First-principles data

Q: What does linear response in PBEsol give for ZrCl (P-3m1, #164)?
A: The electron-phonon mass enhancement parameter λ is 0.98.

Task: estimate the r2SCAN meta-GGA result for CuCrSnSe4 (Imma, #74).
Answer: E_f -0.6 eV/atom

Q: What does r2SCAN+rVV10 give for AgCuSe (Pnma, #62)?
A: The K0 is 55 GPa.

Task: estimate the r2SCAN meta-GGA result for Np3Ir2Ga9 (Imm2, #44).
Answer: cell volume per atom 19 A^3/atom

Q: What does DFT (PBE) give for LiCo6Ge2Si2P2 (P6/mmm, #191)?
A: The calculated density is 6.67 g/cm3, the energy relative to competing phases is 71 meV atom⁻¹, the cohesion energy is 4.71 eV/atom and the density of states at the Fermi level is 0.24 per eV per atom.

Task: estimate the r2SCAN meta-GGA result for Ti4IrPtB2 (I4/mcm, #140).
Answer: E_f -0.8 eV/atom

Task: estimate the r2SCAN meta-GGA result for Ta2WSiC (Cmcm, #63).
Answer: magnetic moment 0.0 μB/atom

Q: What does r2SCAN meta-GGA give for MgAlO(PO4) (P21/c, #14)?
A: The magnetic moment is 0.0 μB/atom.

Q: What does DFT (PBEsol) give for Ag2RaGeS4 (I-42m, #121)?
A: The E_f is -0.8 eV/atom.

Task: estimate the r2SCAN+U result for Rb7V2F11 (Cmmm, #65).
Answer: E_f -2.9 eV/atom

Q: What does r2SCAN meta-GGA give for Ba2PdO2Cl2 (I4/mmm, #139)?
A: The E_f is -2.3 eV/atom.

Task: estimate the HSE06 hybrid DFT result for La2GaPS6 (Pc, #7).
Answer: calculated min. direct gap 3.09 eV

Q: What does r2SCAN meta-GGA give for EuCr2As2 (I4/mmm, #139)?
A: The E_f is -0.7 eV/atom.

Q: What does r2SCAN meta-GGA give for Cr2Se2Br (Pnma)?
A: The calculated density is 5.22 g/cm3, the cohesion energy is 3.53 eV/atom and the density of states at the Fermi level is 0.187 per eV per atom.

Q: What does r2SCAN meta-GGA give for YCo9Si4 (I4/mcm, #140)?
A: The E_f is -0.4 eV/atom.

Q: What does r2SCAN+rVV10 give for CsMo2FeAs3 (P21/m)?
A: The cell volume per atom is 25 A^3/atom.

Task: estimate the r2SCAN meta-GGA result for Re2Os2N (P63/mmc, #194).
Answer: G 236 GPa and modulus of elasticity in tension 595 GPa

Task: estimate the r2SCAN+rVV10 result for HfSeS (P3m1, #156).
Answer: calculated density 6.74 g/cm3, energy relative to competing phases 2 meV atom⁻¹ and cohesion energy 5.83 eV/atom

Task: estimate the HSE06 hybrid DFT result for K2Ge2O5 (R3, #146).
Answer: calculated min. direct gap 4.72 eV

Task: estimate the r2SCAN meta-GGA result for Ag2Cd(CN)4 (P2/m, #10).
Answer: calculated density 3.61 g/cm3, energy relative to competing phases 427 meV atom⁻¹ and cohesion energy 4.72 eV/atom

Task: estimate the r2SCAN meta-GGA result for Ni3S2 (Ia-3d, #230) (remark: the magnetic order is undecided).
Answer: magnetic moment 0.0 μB/atom

Task: estimate the HSE06 hybrid DFT result for RbH2I2 (P-4m2, #115).
Answer: calculated energy gap 2.3 eV

Q: What does r2SCAN meta-GGA give for K3AlC6 (Pm-3m)?
A: The E_f is 0.3 eV/atom.

Task: estimate the G0W0@r2SCAN (with r2SCAN's spin-orbit coupling added) result for Ir3TeBr7 (Cm).
Answer: calculated smallest direct gap from G0W0 with spin-orbit coupling 2.21 eV and calculated minimum direct gap minus fundamental gap from G0W0 with spin-orbit coupling 0.02 eV

Q: What does HSEsol give for Cs2SbCl6 (I41/amd)?
A: The cell volume per atom is 32 A^3/atom.

Q: What does r2SCAN+U give for KV4O5 (P1, #1)?
A: The magnetic moment is 0.0 μB/atom.

Task: estimate the r2SCAN with spin-orbit coupling, self-consistent result for FeOsCl8 (Cmcm).
Answer: K (self-consistent r2SCAN+SOC) 1.14 MJ/m³ and self-consistent r2SCAN magnetic anisotropy energy per magnetic atom 0.912 meV

Task: estimate the r2SCAN meta-GGA result for CsReH7 (P4/mmm).
Answer: cell volume per atom 14 A^3/atom

Task: estimate the HSE06 hybrid DFT result for NaMoClF3 (Cc, #9).
Answer: calculated min. direct gap 3.86 eV

Task: estimate the DFT-LDA result for Ti2ZnN MAX phase (compare: structure).
Answer: volume V calculated within the local density approximation (LDA) 12.39 A^3/atom and formation energy in the local density approximation -1.248 eV/atom

Task: estimate the DFT (PBE) result for Ba3TiO5 (I4/mcm, #140).
Answer: calculated energy gap 2.9 eV

Q: What does HSE06 hybrid DFT give for La(CN2)F (Cmcm, #63)?
A: The calculated energy gap is 4.0 eV.